Calculated properties

| crystal | symmetry | method | result |
|---|---|---|---|
| ThGe2 | Cmcm | r2SCAN | number of electrons in occupied 4p states per Ge atom 2.6; barycentre of the filled part of the Ge 4p band referenced to the Fermi energy -2.51 eV |
| YMnSn2 | Pbam | r2SCAN | Mn-projected spin moment magnitude from a calculation with spin-orbit coupling 3.92 μB; total spin mag. moment incl. SO coupling 3.77 μB per formula unit |
| LiGaRh4O8 | F-43m | r2SCAN | CBM effective mass 0.58 mₑ |
| Sr2Ir2Zn3 | C2/m | r2SCAN | heat of formation -0.37 eV/atom |